Computed values

BEEF-vdW gives the Sc<sub>2</sub>PBi (11-20) surface [R-3m] (5.7-Å-thick slab) a density of electronic states g(E) within roughly 0.2 eV on either side of the Fermi level of 0.719 states/eV per atom.
r2SCAN+SOC predicts that the Sc<sub>2</sub>ZrPd (110) surface [P4/mmm] (9.3-Å-thick slab) has a density of electronic states g(E) within roughly 0.2 eV on either side of the Fermi level of 0.902 states/eV per atom.
LDA gives the (0001) surface of Mg3Ni2In2 [R-3m] (13.9 Å film) a density of electronic states g(E) within roughly 0.2 eV on either side of the Fermi level of 0.394 states/eV per atom.
HSE06 gives a (110) film of MnNi2Al3 (about 8 Å thick, with In for the outermost Al) a density of electronic states g(E) within roughly 0.2 eV on either side of the Fermi level of 0.298 states/eV per atom, a spin polarisation near the Fermi level of -13.30 % and a max. atomic spin moment m<sub>s</sub> of 3.738 μB.
SOGGA predicts that the YCoGa (10-10) surface [P-62m] (6.0-Å-thick slab) has a density of electronic states g(E) within roughly 0.2 eV on either side of the Fermi level of 0.712 states/eV per atom.
PBEsol+SOC predicts that PrTiGe [P4/nmm] has a density of electronic states g(E) within roughly 0.2 eV on either side of the Fermi level of 3.349 states/eV per atom, a max. atomic spin moment m<sub>s</sub> of 2.006 μB and a maximum absolute local orbital moment of 1.691 μB.
GAM gives the CoAgAl<sub>2</sub> (11-20) surface [P-3m1] (8.5-Å-thick slab) a density of electronic states g(E) within roughly 0.2 eV on either side of the Fermi level of 0.637 states/eV per atom, a spin polarisation near the Fermi level of -39.75 % and a max. atomic spin moment m<sub>s</sub> of 1.372 μB.
r²SCAN predicts that the Ti<sub>4</sub>AuZn (110) surface [P4/mmm] (8.5-Å-thick slab) has a density of electronic states g(E) within roughly 0.2 eV on either side of the Fermi level of 1.337 states/eV per atom.